{"formula": "tetragonal WSi2", "case": "-1.5% biaxial strain in the (100) plane", "xc": "rSCAN", "computed band gap Eg [eV]": 0.0, "measured": "WSi2 (hexagonal, P6222): band gap 0.4 eV (film, from temperature dependence of resistivity, resistivity versus temperature)"}